Calculations on Cs3SF [Pm-3m] with PBEsol yield a computed lowest direct bandgap of 2.091 eV.
Calculations on Co10 Rh1 Ru5 [C222] with r2SCAN (remark: doubtful) yield a magnetization M of 1.43 μB per atom.
Calculations on O2 Sc1 [C2/m] ((001) biaxial strain, ε = -2.4%) with r²SCAN+D3(BJ) (remark: doubtful) yield a hole effective mass (harmonic mean over directions) of 2.297 m_e.
Calculations on O7 Pb1 Ti3 [P21/m] (under uniaxial strain of +1.5% in the [010] direction) with PET-OMat-S (machine-learned potential) yield an E(ε) − E(0) of 1.707 meV/atom and a uniaxial stress (+ tensile, − compressive) of 2.921 GPa.
Calculations on CoSb2-type IrN2 (under uniaxial strain of -0.5% in the [010] direction) with MS1 yield a hole effective mass (harmonic mean over directions) of 0.404 m_e.
Calculations on Ni3 Sb2 [Ibam] with PBEsol+DMFT yield a largest persistent d-electron local moment in the paramagnet of 0.046 Bohr magnetons, a largest instantaneous d-shell magnetic moment of 0.976 Bohr magnetons and a quasi-particle mass in units of the bare band mass of 1.287.
Calculations on YTaGe [P4/nmm] with MACE-MPA-0 (machine-learned potential) yield a heat of formation of -0.61 eV/atom.
Calculations on Fe3 Ni1 [Pm-3n] with r2SCAN yield a N(E) within ~0.2 eV of EF of 0.677 states/eV per atom, a spin polarization ratio near the Fermi energy of -62.67 % and a maximum local spin moment of 2.849 Bohr magnetons.